r2SCAN+rVV10 run on Na4Au2BiSb [Amm2] finished: ΔEf = -0.46 eV per atom
r²SCAN run on tetragonal HfTiSnO6 [P42nm] finished: calculated direct band gap = 2.48 eV, calculated Eg^SOC = 2.48 eV